PbSiAs₂, two-dimensional structure / DFT-PBE / computed min. direct gap: 0.165 eV
ZrMo₃S₈ [Pmm2], ε_biax = -2.4% in the (010) plane / GFN1-xTB (tight binding) (remark: doubtful: it relaxed to a cell whose proportions differ from the given one's by over 8%) / D(E) averaged from about 0.4 eV below to about 0.4 eV above EF: 0.308 states/eV per atom / strain energy per atom: 12.12 meV/atom / average in-plane normal stress (+ tensile, − compressive): -4.508 GPa